Simulation summary

Calculations on an O atom (bonded to 3 In; 2.79 Å from the defect) at an O vacancy holding one H (charge +1; as H on metal; the missing O was bonded to 1 In, 1 Ga and 1 Zn; nearest metals Zn at 1.9 Å, In at 2.1 Å, Ga at 2.7 Å, Zn at 3.4 Å and Zn at 3.4 Å) in a-InGaZnO4 (low density, 5.53 g/cc) with LAK on r²SCAN geometries (remark: such values missed their lab check; a learned potential made the glass; includes a lasting rearrangement of the glass) yield an electric quadrupole coupling constant C_Q of the O-17 nucleus of 2.97 MHz.
Calculations on the vapor-phase conversion of Ni(CH2CHCH2)2 and AlH3 into NiH(CH2CHCH2) and AlH2(CH2CHCH2) by exchange of ligands with r²SCAN-D4//ωB97X-D3(BJ) (remark: not checked against measurements) yield a reaction enthalpy ΔH_r (298 K) of 125.5 kJ mol⁻¹.